First-principles data

Task: estimate the PBEsol result for PtAu (P4/mmm) (+1% biaxial strain in the (110) plane, other dimensions held).
Answer: DOS near EF (about ±0.2 eV) 0.834 states/eV per atom, ⟨vF⟩ 4.815 10⁵ m/s, energy relative to the unstrained structure 4.508 meV/atom and mean in-plane stress σ∥ (positive = tensile) 4.396 GPa

Q: What does LDA give for anti-NiAs-type NbN (+2.4% (0001) biaxial strain, out-of-plane dimension fixed)?
A: The DOS near EF (about ±0.2 eV) is 0.241 states/eV per atom and the ⟨vF⟩ is 4.598 10⁵ m/s.

Task: estimate the r2SCAN+rVV10 result for Pt3PdSi4 (Pm) (-1.2% (100) biaxial strain).
Answer: DOS near EF (about ±0.2 eV) 0.225 states/eV per atom

Q: What does PBEsol give for Sn2FeNbO6 (P4/mmm)?
A: The DOS near EF (about ±0.2 eV) is 0.337 states/eV per atom, the spin polarisation in the vicinity of the Fermi level is -53.49 % and the largest on-site spin moment is 2.714 Bohr magnetons.

Task: estimate the PBE+D3 result for InAlCO (P3m1) (-2.4% biaxial strain in the (0001) plane) (remark: doubtful: the average over energy may be far from the value at the Fermi level itself, and can even change the other way).
Answer: DOS near EF (about ±0.2 eV) 0.141 states/eV per atom

Task: estimate the PBEsol result for Co2CuAl3 (C2/m) (-2.4% (001) biaxial strain).
Answer: DOS near EF (about ±0.2 eV) 0.619 states/eV per atom, spin polarisation in the vicinity of the Fermi level -24.11 % and largest on-site spin moment 0.525 Bohr magnetons

Task: estimate the PBEsol result for Os6Al2C (P4/mmm).
Answer: DOS near EF (about ±0.2 eV) 0.968 states/eV per atom

Task: estimate the PBEsol result for Li2CoSe2 (P-4m2) (remark: not the ground state).
Answer: DOS near EF (about ±0.2 eV) 0.550 states/eV per atom, spin polarisation in the vicinity of the Fermi level -24.33 % and largest on-site spin moment 2.038 Bohr magnetons

Task: estimate the PBE result for IrCu2Al3 (Fmm2) (on the lattice of CoCu2Al3).
Answer: DOS near EF (about ±0.2 eV) 0.343 states/eV per atom

Task: estimate the r2SCAN+rVV10 result for PbSi3C2Ge2 (P3m1).
Answer: DOS near EF (about ±0.2 eV) 0.157 states/eV per atom

Q: What does r2SCAN+D3(BJ) give for Au3Ag2Cu2Al2 (P3m1)?
A: The DOS near EF (about ±0.2 eV) is 0.265 states/eV per atom.

Task: estimate the WC result for Fe2Pt3PdNi2 (Pmm2) (cell parameters taken from Fe2Co3PdNi2).
Answer: DOS near EF (about ±0.2 eV) 0.972 states/eV per atom, spin polarisation in the vicinity of the Fermi level -48.51 % and largest on-site spin moment 2.891 Bohr magnetons

Q: What does PBEsol give for WN (P63/mmc) (-4.5% biaxial strain in the (0001) plane, other dimensions held)?
A: The DOS near EF (about ±0.2 eV) is 0.304 states/eV per atom, the energy relative to the unstrained structure is 137.6 meV/atom and the mean in-plane stress σ∥ (positive = tensile) is -54.71 GPa.

Task: estimate the PBEsol result for AgCuMn2As2 (Pmm2).
Answer: DOS near EF (about ±0.2 eV) 0.306 states/eV per atom and largest on-site spin moment 3.300 Bohr magnetons

Task: estimate the PBEsol result for NaAs (P4/mmm).
Answer: DOS near EF (about ±0.2 eV) 0.331 states/eV per atom and ⟨vF⟩ 10.26 10⁵ m/s

Task: estimate the r2SCAN result for GaAl2 (I4/mmm) (at 4 GPa).
Answer: DOS near EF (about ±0.2 eV) 0.304 states/eV per atom and ⟨vF⟩ 13.83 10⁵ m/s

Task: estimate the revTPSS result for Ti2Fe4SnC (P4/mmm) (at 4 gigapascals) (remark: doubtful).
Answer: DOS near EF (about ±0.2 eV) 0.146 states/eV per atom

Task: estimate the PBE result for L11 PtCo.
Answer: DOS near EF (about ±0.2 eV) 1.101 states/eV per atom, ⟨vF⟩ 3.781 10⁵ m/s, spin polarisation in the vicinity of the Fermi level -66.65 % and largest on-site spin moment 1.905 Bohr magnetons
Measurements on PtCo (CuAuI type, P4/mmm) find an ordered moment of 1.6 μB (for Co, ordered).

Task: estimate the PBEsol result for WMoN2 (P-3m1) (-1.5% uniaxial strain along [0001]).
Answer: DOS near EF (about ±0.2 eV) 0.437 states/eV per atom and ⟨vF⟩ 7.363 10⁵ m/s

Task: estimate the r2SCAN+rVV10 result for Sr2MnFeO6 (P4/mmm) (+1.5% shear strain between [110] and [001]).
Answer: DOS near EF (about ±0.2 eV) 0.090 states/eV per atom, spin polarisation in the vicinity of the Fermi level 64.32 % and largest on-site spin moment 3.278 Bohr magnetons

Q: What does LDA give for Ni4MnCu3 (I4/mmm) (+1.5% (001) biaxial strain)?
A: The DOS near EF (about ±0.2 eV) is 0.955 states/eV per atom, the spin polarisation in the vicinity of the Fermi level is -16.99 % and the largest on-site spin moment is 3.260 Bohr magnetons.

Task: estimate the rev-vdW-DF2 result for TaW5Mo2 (Pm) (+1% (010) biaxial strain).
Answer: DOS near EF (about ±0.2 eV) 0.441 states/eV per atom

Q: What does WC give for B2 PdCu (Pm-3m) (remark: doubtful)?
A: The DOS near EF (about ±0.2 eV) is 0.681 states/eV per atom.

Task: estimate the PBE result for ScAgC2 (P4/nmm).
Answer: DOS near EF (about ±0.2 eV) 0.218 states/eV per atom

Q: What does PBEsol give for HfCo2Si (P4/mmm) (-0.5% [110] uniaxial strain)?
A: The DOS near EF (about ±0.2 eV) is 0.693 states/eV per atom, the energy relative to the unstrained structure is 0.195 meV/atom and the uniaxial tensile stress (negative in compression) is -1.000 GPa.

Q: What does PBE give for hcp Pd?
A: The DOS near EF (about ±0.2 eV) is 2.449 states/eV per atom, the ⟨vF⟩ is 2.341 10⁵ m/s, the G_Hill is 34.89 GPa, the isotropic Young's modulus in the Voigt–Reuss–Hill (VRH) scheme is 97.82 GPa, the Poisson's ratio from the Hill-averaged bulk and shear moduli is 0.402 and the vL (polycrystal) is 4.303 km s⁻¹.
In the lab, Pd (Fm-3m) shows a shear modulus of 48.1 GPa (293 K) and a Poisson's ratio of 0.393 (polycrystal, 291 K, cast). In the lab, Pd (fcc, Fm-3m) shows a Young's modulus of 117 GPa and a longitudinal speed of sound of 4540 m/s (293 K).

Task: estimate the WC result for Ca2FeTaO6 (P4/mmm).
Answer: DOS near EF (about ±0.2 eV) 0.278 states/eV per atom and spin polarisation in the vicinity of the Fermi level -50.61 %

Task: estimate the PBE+U result for TiVO4 (Cmmm) (-2.4% (100) biaxial strain, out-of-plane dimension fixed).
Answer: DOS near EF (about ±0.2 eV) 0.358 states/eV per atom, spin polarisation in the vicinity of the Fermi level 100 % and largest on-site spin moment 1.039 Bohr magnetons

Task: estimate the PBE result for cubic TaC.
Answer: DOS near EF (about ±0.2 eV) 0.319 states/eV per atom and ⟨vF⟩ 9.526 10⁵ m/s

Q: What does PW91 give for BVC2 (P3m1)?
A: The DOS near EF (about ±0.2 eV) is 0.347 states/eV per atom.

Q: What does PBEsol give for V2NPO (P2/m)?
A: The DOS near EF (about ±0.2 eV) is 0.794 states/eV per atom.

Task: estimate the WC result for TaWN2 (P3m1) (uniaxial strain ∥ [0001]: +2%, transverse dimensions constant).
Answer: DOS near EF (about ±0.2 eV) 0.809 states/eV per atom and ⟨vF⟩ 2.545 10⁵ m/s